CaAg2Te2 (P-3m1) by AM05 => min. optical phonon freq. at Γ (imag. as negative) 49.40 cm^-1
ordered Si0.875Ge0.125 (#215) by PBEsol => calculated E_gap 0.28 eV
TlZnInCl6 (#149) by PET-MAD-S 1.6 (machine-learned potential) => average volume per atom 29.1 A^3/atom
NaBrCl2 (R-3m) by r²SCAN (remark: doubtful: it relaxed to a cell whose proportions differ from the given one's by over 8%) => hole effective mass (harmonic mean over directions) 1.652 m₀, second-order elastic constant C11 3.14 GPa, second-order elastic constant C12 27.34 GPa, second-order elastic constant C13 15.60 GPa, second-order elastic constant C33 23.75 GPa
MoWO3 (R3c) by r²SCAN => Γ-point frequency of the computational cell's topmost phonon branch 728.4 cm^-1, mixing energy relative to Mo2O3 and W2O3 in the R-3c structure -11.85 meV atom⁻¹
ZnCu3 (Fm-3m) by MACE-MPA-0 (machine-learned potential) => formation energy -0.05 eV per atom [measured: ZnCu3 (phase not stated): formation enthalpy = -0.0781 eV/atom (298 K)]
TiMoRh3Co3 (#115) by SevenNet-0 (machine-learned potential) => arithmetic mean of the Voigt and Reuss shear moduli 44.88 GPa, isotropic Young's modulus in the Voigt–Reuss–Hill (VRH) scheme 125.6 GPa, second-order elastic constant C11 238.3 GPa, second-order elastic constant C12 194.5 GPa, second-order elastic constant C13 191.0 GPa, second-order elastic constant C33 236.0 GPa
In3Ga2P2Sb3 (#160), uniaxial [0001] strain of +1% by r2SCAN+D4 => average volume per atom 28.7 A^3/atom
ScHfN2 (#194) by PBEsol => formation energy -1.98 eV per atom
Zr4V4SiGe3 (I4mm) by PET-MAD-S 1.6 (machine-learned potential) => arithmetic mean of the Voigt and Reuss shear moduli 51.16 GPa, isotropic Young's modulus in the Voigt–Reuss–Hill (VRH) scheme 136.3 GPa, second-order elastic constant C11 278.3 GPa, second-order elastic constant C12 37.70 GPa, second-order elastic constant C13 79.05 GPa, second-order elastic constant C33 268.7 GPa
HfTiGe2O8 (#82) by LMBJ => calculated E_gap 3.79 eV
Y2Sc (#63), keeping the La2Sc lattice by rev-vdW-DF2 => density of states N(E) averaged over approximately EF ± 0.4 eV 1.899 states/eV per atom
L12 Au3Ni (#221) by PBEsol => calculated E_gap 0.00 eV
TiSiO4 (#119) by LDA (remark: doubtful) => electron band mass 1.02 m₀
Ba2Rh (#186) by r²SCAN => a 4.525 Å, unit cell dimension c 14.63 Å, density 4.831 g cm⁻³, mean nearest-neighbor separation 3.056 Å
ZnPb3S4 (#12) by HSE06 (remark: doubtful: it relaxed to a cell whose proportions differ from the given one's by over 8%) => calculated E_gap 1.34 eV